compound & space group & method & remark & ΔHf [eV per atom] \\
\hline
TaNb2Ag6 & R-3m & r²SCAN & - & 0.3 \\
A15 Ta3Sn & - & r²SCAN-L & - & 0.0 \\
tetragonal Sc3BiTe2 & I4/mmm, no. 139 & r²SCAN+D3(BJ)-ATM & - & -1.2 \\
orthorhombic Hf3CP & Cmcm, no. 63 & r²SCAN+SOC & doubtful: it includes the strain energy of another functional's geometry & -1.2 \\
Al3InGa6P10 & P1 & HSE & - & -0.6 \\
orthorhombic ScAgSnS4 & Imma, no. 74 & LDA & doubtful: it includes the strain energy of another functional's geometry & -1.0 \\
tetragonal Ba2IrCuS6 & I4/m, no. 87 & GGA-PBEsol & - & -1.0 \\
orthorhombic Pd2Cu3Ga8 & Cmmm, no. 65 & HSE & doubtful: it includes the strain energy of another functional's geometry & -0.3 \\
trigonal Zr3TaC2 & P-3m1, no. 164 & r²SCAN & - & -0.7 \\
rhombohedral Co2CuSn4 & R-3m, no. 166 & MACE-MPA-0 (machine-learned potential) & - & 0.0 \\
VRuNiGa & I-4m2 & r²SCAN+rVV10 & - & -0.4 \\
monoclinic Rb2WClI3Br2 & Cm, no. 8 & mBEEF & - & -1.1 \\